Simulation summary

Compound & Symmetry & Case & Theory & Electron affinity [eV] \\
\hline
Cu2HgGeS3Te & Cm & (010) surface, 4.0 Å film & DFT-PBEsol & 4.39 \\
CsTlZn2Sb2 & P-3m1 & (11-20) surface, 6.8 Å film & DFT-HSE06 & 2.84 \\
CaO₄Cl₂ & Ccce & two-dimensional crystal, layer count 2 & HSE06+D3 & 0.89 \\
Ba₃ZnN₂O(110) surface & P4/mmm & 14.4 Å thin film & DFT-HSE06 & 1.55 \\